DFT results

(001) tetragonal Ir2Mo surface (I41/amd), 11.5 Å thick by HLE17 (remark: doubtful: the run may have ended in a false, metastable or unconverged electronic or spin state) => work function 5.41 eV
(101) tetragonal Au4PtY5 surface (P4/mmm), 6.9 Å thick by HSE12s => work function 3.32 eV
(110) cubic GaRuCrV surface (F-43m), 4.2 Å thick by PBEsol+SOC (remark: doubtful) => work function 4.71 eV
(10-10) hexagonal Ga3RhSc3Si2 surface (P-62m), 22.6 Å thick by HSE06 hybrid DFT => work function 3.58 eV
(010) monoclinic CoZrSi surface (P21/m), 3.8 Å thick by r2SCAN meta-GGA => work function 3.20 eV
ThPtAl (P-62m), (10-10) surface, 12.5 Å film by TASK => work function 2.24 eV
(001) cubic WK3S4 surface (I-43m), 19.0 Å thick by r2SCAN meta-GGA => work function 3.15 eV
(0001) rhombohedral Ag3Sc2Mg2 surface (R-3m), 21.3 Å thick by r2SCAN meta-GGA => work function 3.68 eV
(10-11) rhombohedral PtRu surface (R-3m), 9.3 Å thick by DFT (PBEsol) => work function 5.37 eV
MoP2 (Cmc21), (100) surface, 4.7 Å film by r2SCAN meta-GGA => work function 4.35 eV
(100) tetragonal ZnPtRhTi surface (I-4m2), 4.0 Å thick by HISS (remark: doubtful) => work function 4.68 eV
(0001) rhombohedral V3C2 surface (R-3c), 9.1 Å thick by rev-vdW-DF2 => work function 5.32 eV
ScNb2B4 (Immm), (010) surface, 5.0 Å film by r2SCAN meta-GGA => work function 4.30 eV
(100) tetragonal TiSiSb surface (P4/nmm), 10.8 Å thick by r2SCAN+D3(BJ)-ATM => work function 4.33 eV
SnNi2LaP, (100)-cut slab, ~11 Å thick, indexed on the ordered crystal's axes by WC => work function 3.59 eV
(10-10) hexagonal RuSrGe3 surface (P63/mmc), 10.6 Å thick by HISS => work function 3.73 eV
(010) orthorhombic AlZn5Y6 surface (Cmmm), 22.5 Å thick by optPBE-vdW => work function 3.69 eV
(100) orthorhombic SnZnSc surface (Pnma), 13.3 Å thick by DFT-LDA => work function 4.17 eV
V5Pd7 (C2/m), (100) surface, 12.2 Å film by r2SCAN meta-GGA (remark: doubtful: the cells may be in different spin or electronic states, so their differences needn't come from the stated change) => work function 4.41 eV
Pt2HfScSr, (100)-cut slab, around 9 angstroms thick, outermost platinum swapped out for iridium by HSE06 hybrid DFT (remark: doubtful: this k-mesh is coarse for a metal) => work function 3.18 eV
(110) tetragonal GaZnPdRh surface (P4mm), 6.4 Å thick by DFT-LDA => work function 5.01 eV
(010) orthorhombic NiFe4Mn surface (Amm2), 4.2 Å thick by r2SCAN meta-GGA (remark: doubtful) => work function 3.87 eV
(11-20) hexagonal GaHf4AsN2 surface (P-6m2), 4.9 Å thick by HSE06 hybrid DFT => work function 3.60 eV
(110) tetragonal GaFeMn surface (I4mm), 7.3 Å thick by DFT (PBEsol) (remark: doubtful) => work function 4.56 eV